compound & case & functional & remark & infrared band strength per cell, summed over the two in-plane axes [km/mol] \\
\hline
α-cristobalite SiO2(101) surface with 4.9 single silanol groups per nm² & band of the O-H stretch of hydrogen-bonded OH bonded to Si (the lower in wavenumber of 2 such; one mode per cell) at the reacting site after the step Hf-O-H* + GaMe3 → Hf-O-GaMe2* + CH4 (earlier: HfCl4 binds at O-H and loses Cl as HCl, then H2O replaces the grafted group's Cl with OH, releasing HCl (three times)), slab model with a cell area of 1.6 nm² & DFT (PBEsol) & not checked against measurements; the product may have lower forms; rough, from few k-points & 2300 \\